DFT results

CoCuW2P4 (P-3m1, #164) by HISS+SOC => computed E_gap 0.0 eV
TaNbV3 (Cm), at 12 GPa by HSE06 => average DOS within approximately ±0.2 eV of the Fermi level 0.888 states/eV per atom
CdHgS2 (R3m) by MACE-MPA-0 (machine-learned potential) => cell volume per atom 27 Å^3/atom
B2CTe (I-42d, #122) by PBEsol => Voigt–Reuss–Hill shear modulus 143.1 GPa, Young's modulus E in the Hill approximation 336.8 GPa, elastic modulus C11 342.9 GPa, elastic modulus C12 61.96 GPa, elastic modulus C13 110.6 GPa, elastic modulus C33 313.5 GPa